OH-terminated α-cristobalite SiO2(101) with 4.9 single Si-OH groups per nm², band of the bend of OH bonded to La (one mode per cell) at the reacting site after the step La-O-H* + HfCl4 → La-O-HfCl3* + HCl (earlier: LaCp3 binds at O-H and loses Cp as CpH, then H2O replaces the grafted group's Cp with OH, releasing CpH (twice)), 1.6 nm² cell
functional: r2SCAN+rVV10
remark: the product may have lower forms; less sure, as it couples to atoms that were held
fraction of the band's vibrational character from the assigned motion: 69 %

NH2/NH-terminated β-Si3N4(0001) (6.0 NH2 nm⁻², 6.0 NH nm⁻²), band of the wag of NH2 bonded to Hf and Si (mixed with the twist of NH2 bonded to Hf and Si; the higher in wavenumber of 2 such; one mode per cell) at the reacting site before the step N-HfCl(NH2)2* + NH3 → N-Hf(NH2)3* + HCl (earlier: HfCl4 binds at N-H and loses Cl as HCl, then NH3 replaces the grafted group's Cl with NH2, releasing HCl (twice)), 1.5 nm² cell
functional: r2SCAN+rVV10
fraction of the band's vibrational character from the assigned motion: 57 %

adsorbate-free Si(001)-(2x1), band of the bend of SiH bonded to C and two Cl (2 modes per cell) at the reacting site after the step SiH2Cl2(g) → SiHCl2* + H* (at the two atoms of one dimer (bare Si and bare C)), 2.4 nm² cell
functional: r2SCAN+rVV10
remark: the product may have lower forms
fraction of the band's vibrational character from the assigned motion: 79 %